First-principles data

| crystal | symmetry | case | functional | remark | result |
|---|---|---|---|---|---|
| Ca2BiAs | P4/mmm | (110)-oriented surface, 7.5 Å thick | r²SCAN+SOC | - | surface energy 0.5 J/m² |
| Sr2CuGaO3S | P4/nmm | (100) surface, 9.6 Å film | HSE06 | doubtful: it includes the strain energy of another functional's geometry | surface energy 0.9 J/m² |
| Zr4ZnGa | P4/mcc | (101)-oriented surface, 4.1 Å thick | HSE06 | - | work function 3.7 eV |
| Ca4AuSnN2 | Amm2 | (010)-oriented surface, 8.7 Å thick | optB88-vdW | doubtful: it includes the strain energy of another functional's geometry | surface energy 1.2 J/m² |
| TiCu3S4 | I-42m | V_{Cu}^× center (site 1 of 2), 32-atom host supercell | OFR2 | - | density of states within about 0.4 eV of the Fermi level 0.744 states/eV per atom |
| BaCaZnSb2 | Cmc21 | Zn_{Ca}^× center, relative to the pure elements, supercell of 30 atoms | r²SCAN+SOC | doubtful: it includes the strain energy of another functional's geometry | defect formation energy 2.7 eV |
| φ-AgIn2 | I4/mcm | As substituting for In, 1 in 16 | PBEsol | - | density of states within about 0.4 eV of the Fermi level 0.361 states/eV per atom |
| Bi2Sb3GaTe9 | Cm | - | r²SCAN+D3(BJ) | - | volume 33 Å³ per atom |
| Ca2YCu4Ge4 | C2/m | Sr_{Ca} center, substitution level 1/6 | r2SCAN | - | substitution energy 0.6 eV |
| HoTiGe | P4/nmm | - | mBEEF | - | net moment 1.6 μB per atom |
| NbO2I | Pnma | - | r²SCAN+rVV10 | - | calculated band gap 1.1 eV |
| ZrTa2N4 | Cmcm | - | MACE-MPA-0 (machine-learned potential) | - | energy of formation -1.3 eV per atom |